| formula | space group | case | method | calculated band-gap energy [eV] |
|---|---|---|---|---|
| Sr2SnH8 | C2/m, no. 12 | -2% biaxial strain parallel to (001) | r2SCAN | 2.71 |